DFT results

[transition-state theory on rev-vdW-DF2//r2SCAN+rVV10] clean (0001) facet of Ru, reaction Ru(dmpd)2 → C14H21Ru* + H* (by C-H scission; Ru(dmpd)2 = bis(2,4-dimethylpentadienyl)ruthenium) at a full inhibitor layer of acetylacetone (enol) (bound by Hacac → C5H7O2* + ½ H2; 2.5 per nm²), less one molecule per cell,, 1.57 nm² supercell, gas pressure 10 Pa (remark: not checked against measurements; assumes that the H is carried off; with estimated vibrations): log10(r_net / s⁻¹) per site at 150 °C, competing reactions neglected = 0.8, log10(r_net / s⁻¹) per site at 250 °C, competing reactions neglected = 0.1, log10(r_net / s⁻¹) per site at 350 °C, competing reactions neglected = -0.3
[transition-state theory on rev-vdW-DF2//r2SCAN+rVV10] OH/NH-covered β-Si3N4(0001), with 6.0 OH nm⁻² and 6.0 NH nm⁻², reaction Ru(tmm)(CO)3 → Ru(tmm)(CO)2* + CO (Ru(tmm)(CO)3 = tricarbonyl(trimethylenemethane)ruthenium), 1.50 nm² supercell, gas pressure 10 Pa (remark: this method missed its lab check on sticking probabilities; the slab has a lower form; with estimated vibrations): log10(r_net / s⁻¹) per site at 150 °C, competing reactions neglected = -15.4, log10(r_net / s⁻¹) per site at 250 °C, competing reactions neglected = -12.5, log10(r_net / s⁻¹) per site at 350 °C, competing reactions neglected = -10.5, log10(r_net / s⁻¹) per site at 450 °C, competing reactions neglected = -9.0
[transition-state theory on rev-vdW-DF2//r2SCAN+rVV10] clean (110) facet of Mo, reaction Mo(NMe2)4 → Mo(NMe2)3* + NMe2* (Mo(NMe2)4 = tetrakis(dimethylamido)molybdenum) at a full inhibitor layer of bis(dimethylamino)dimethylsilane (bound by SiMe2(NMe2)2 → SiC6H17N2* + ½ H2; 2.0 per nm²), less one molecule per cell,, 1.54 nm² supercell, gas pressure 10 Pa (remark: not checked against measurements; from a constrained structure, not a true saddle; the inhibitors move aside, over an unknown barrier; the product can fall back, so it assumes a further step that takes 1 s; with estimated vibrations): log10(r_net / s⁻¹) per site at 150 °C, competing reactions neglected = 2.4, log10(r_net / s⁻¹) per site at 250 °C, competing reactions neglected = -1.3, log10(r_net / s⁻¹) per site at 350 °C, competing reactions neglected = -3.9
[transition-state theory on ωB97M-V//r2SCAN+rVV10] non-crystalline HfO2 with 6.7 surface OH groups per square nanometer, reaction O-H* + HfCpCl3 → O-HfCl3* + CpH (HfCpCl3 = trichloro(cyclopentadienyl)hafnium) at a full inhibitor layer of (dimethylamino)trimethylsilane (bound by SiMe3(NMe2) + H* → SiC3H9* + C2H7N; 2.5 per nm²), less one molecule per cell,, 1.19 nm² supercell, gas pressure 10 Pa (remark: not checked against measurements; one patch of a glass that a learned potential made; with estimated vibrations): log10(r_net / s⁻¹) per site at 150 °C, competing reactions neglected = -4.9, log10(r_net / s⁻¹) per site at 250 °C, competing reactions neglected = -2.4, log10(r_net / s⁻¹) per site at 350 °C, competing reactions neglected = -2.4